Computed values

Within optB88-vdW, cubic MgAuIn (space group F-43m) (remark: doubtful) is found to have a D(E) averaged from about 0.4 eV below to about 0.4 eV above E_F of 0.435 states/eV per atom.
orthorhombic Mn3Pt2Ni5 (space group Pmmm) was studied in DFT-HSE06 (remark: doubtful: it includes the strain energy of another functional's geometry), where its formation energy from the elements equals -0.3 eV per atom.
Within DFT-r2SCAN, a substitutional Mo impurity at the Pt site (MoPt) in trigonal Pt2Al3 (space group P-3m1) (1 in 18) is found to have a lattice constant a of 4.212 Å, a c-axis length of 5.217 Å, a ⟨d⟩ from the doped site to its 11 NNs of 2.699 Å and a lattice volume change on a per-atom basis of 0.579 %.
monoclinic AgCuAl (010) (space group P2_1/m) (11.0 Å film) was studied in DFT-r2SCAN, where its surface energy σ equals 1.0 J/m^2.
Within DFT-PBEsol, hexagonal Ca5Pb3 (10-11) (space group P6_3/mcm) (13.0 Å film) is found to have an electron work function of 2.8 eV.
VWAs8 (space group C2) was studied in r²SCAN+SOC (remark: doubtful: it includes the strain energy of another functional's geometry), where its energy of mixing ΔE_mix (reference states: WAs4 and VAs4, both in space group C2/c) equals -6.431 meV atom⁻¹.
NiAgAl3 (space group R3m) was studied in rev-vdW-DF2, where its D(E) averaged from about 0.2 eV below to about 0.2 eV above E_F equals 0.456 states/eV per atom.
Within DFT-PBEsol, Pt substituting for Ni in Fe4NiAl5 (space group P4/mmm) (1 in 4) is found to have a D(E) averaged from about 0.4 eV below to about 0.4 eV above E_F of 0.942 states/eV per atom, a spin polarization ratio near the Fermi energy of -46.77 % and a largest single-site spin moment (m_max) of 0.914 Bohr magnetons.
Within DFT-PBEsol, a neutral H interstitial in Ti2Rh9Cu (space group P4/mmm) (48-atom cell, from the pure elements) is found to have an energy of formation of -0.3 eV.
A substitutional Nb impurity at the Sn site (NbSn) in monoclinic ordered Mg1.5Cd0.5SnO4 (space group C2/m) (1 in 4) was studied in HISS, where its theoretical E_LUMO − E_HOMO equals 2.066 eV and its M_tot per cell equals 1 Bohr magnetons.
A substitutional Co impurity at the Fe site (CoFe) in trigonal Ba3MgFe2O9 (space group P-3m1) (1 in 6) was studied in DFT-PBEsol, where its M_tot per cell equals 1 Bohr magnetons and its largest single-site spin moment (m_max) equals 2.092 Bohr magnetons.
A neutral Y-on-Al antisite (YAl) (next to 5 Al, 2 Y and 3 Zn) in triclinic Y3Zn4Al7 (space group P-1) (28-atom cell) was studied in DFT-PBEsol, where its D(E) averaged from about 0.4 eV below to about 0.4 eV above E_F equals 0.403 states/eV per atom.
Within PBEsol+DMFT, a substitutional Mn impurity at the Cu site (MnCu) in rhombohedral LaCuO3 (space group R-3c) (1 in 8) is found to have a largest persistent d-electron local moment in the paramagnet of 2.996 Bohr magnetons and a max. instantaneous d moment of 3.210 Bohr magnetons.
rhombohedral Zr2Nb2C3 (11-20) (space group R-3m) (4.8 Å film) was studied in DFT-r2SCAN, where its surface energy σ equals 2.8 J/m^2.
A substitutional C impurity at the As site (CAs) in rhombohedral Fr3Cu3As2 (space group R-3m) (1 in 8) was studied in DD-r²SCANH, where its theoretical largest gap near E_F equals 1.561 eV, its theoretical E_LUMO − E_HOMO equals 1.561 eV, its M_tot per cell equals 1 Bohr magnetons and its largest single-site spin moment (m_max) equals 0.249 Bohr magnetons.
Within DFT-HSE06, a neutral Sb vacancy (5-fold site) in La2PdNi4Sb3 (space group P-4m2) (30-atom cell) is found to have a D(E) averaged from about 0.4 eV below to about 0.4 eV above E_F of 0.444 states/eV per atom.
Within DFT-HSE06, a neutral Ge-on-Mo antisite (Ge_Mo) (next to 2 V) in tetragonal VMo5Ge2 (space group P-4m2) (32-atom cell, from the pure elements) (remark: doubtful: it includes the strain energy of another functional's geometry) is found to have an energy of formation of 1.9 eV.
A substitutional Cd impurity at the Zn site (CdZn) (next to 12 Ni, 1 Zn and 3 Zr) in trigonal ZrNi8Zn3 (space group P3m1) (1 in 9) was studied in DFT-r2SCAN, where its substitution energy E_sub equals 0.3 eV.
Within SOGGA, orthorhombic InBi3S2SeTe3 (space group Imm2) is found to have a D(E) averaged from about 0.4 eV below to about 0.4 eV above E_F of 0.501 states/eV per atom.
Within PBEsol+DMFT, rhombohedral Ni3InSnSe2 (space group R-3m) is found to have a largest persistent d-electron local moment in the paramagnet of 0.064 Bohr magnetons and a max. instantaneous d moment of 0.981 Bohr magnetons.
Within DFT-HSE06, a neutral W vacancy (next to 7 Nb and 1 W) in Nb13W3 (space group Amm2) (32-atom cell) is found to have a D(E) averaged from about 0.4 eV below to about 0.4 eV above E_F of 0.942 states/eV per atom.
Within SCAN+rVV10, cubic RuPdP (110) (space group F-43m) (5.9 Å film) is found to have an electron work function of 5.0 eV.
trigonal MgPb2S2Se (11-20) (space group P-3m1) (8.1 Å film) was studied in DFT-PBEsol, where its theoretical direct band gap equals 1.654 eV.
A substitutional Ca impurity at the Ba site (CaBa) (8-fold site) in monoclinic barium orthotitanate (Ba2TiO4) (space group P2_1/c) (1 in 8) was studied in r²SCAN+rVV10 (remark: doubtful: it includes the strain energy of another functional's geometry), where its substitution energy E_sub equals 0.2 eV.